DFT results

optB88-vdW//rev-vdW-DF2 gives CH<sub>3</sub>OH* → CH<sub>2</sub>OH* + H* on Ru(10-15) with 0.6 p-cymene molecules per nm² preadsorbed (1.69 nm² cell, cymene: p-cymene) (remark: the same calculation in rev-vdW-DF2 missed its lab check on clean surfaces' barriers; the search may have missed a lower arrangement of the layer; any barrier to entering the layer is left out) an energy of the transition state relative to the gas-phase reactant of -0.49 eV.